Computed values

Crystal	Space group	Case	Method	Remark	Highest-frequency Γ mode without LO–TO splitting [1/cm]
ordered Mg0.5Zn0.5O	#59	under 12 GPa	DFT (PBEsol)	without LO-TO splitting	566
K2CuBi	Cmcm	-	PET-MAD-S 1.6 (machine-learned potential)	without LO-TO splitting	222
AuPd2Zn	#123	-	DFT (PBEsol)	without LO-TO splitting	208
Cd4Zn2Se5Te	#156	-	DFT (PBEsol)	without LO-TO splitting	216